With LDA, we obtain for a neutral Np vacancy in NpCuPO (P4/nmm) (32-atom cell, from the pure elements) a formation energy of 4.04 eV.